{"compound": "La2FeAlO6 (lanthanum iron aluminum oxide)", "space_group": "C2/m, monoclinic", "system": "germanium at the aluminum position, substitution level 1/4", "method": "DFT-PBEsol", "remark": "not the ground state", "net spin moment of the cell [μB]": 19, "largest spin moment on one atom [μB]": 3.768}
{"compound": "NaLiBe2P2", "space_group": "P-3m1", "system": "(11-20) surface, 5.5 Å film", "method": "MS1", "surface energy [J/m²]": 1.0}
{"compound": "Ba2Pd4GaSb3 (barium palladium gallium antimonide)", "space_group": "P-4m2, tetragonal", "method": "HISS", "density of states within about 0.4 eV of the Fermi level [states/eV per atom]": 0.427}
{"compound": "Rh3Cu7 intermetallic", "space_group": "C2/m, monoclinic", "system": "(110) slab, 14.1 Å thick film", "method": "DFT-r2SCAN", "surface energy [J/m²]": 2.1}
{"compound": "WPt intermetallic", "space_group": "Pmma, orthorhombic", "method": "DFT-r2SCAN", "volume [Å³ per atom]": 15}
{"compound": "AsC2Hf4S", "space_group": "P-6m2, hexagonal", "method": "DFT-r2SCAN", "lattice constant a [Å]": 3.406, "lattice constant c [Å]": 12.21}
{"compound": "Ca2MgMoO6 (calcium magnesium molybdenum oxide)", "space_group": "Fm-3m, cubic", "method": "DFT-r2SCAN", "volume [Å³ per atom]": 12}
{"compound": "Mg3Cd3S2Se4", "space_group": "P3m1", "system": "Cl substituting for S (next to 4 Mg), 1 in 8", "method": "WC", "remark": "doubtful", "net spin moment of the cell [μB]": 0.151, "largest spin moment on one atom [μB]": 0.008}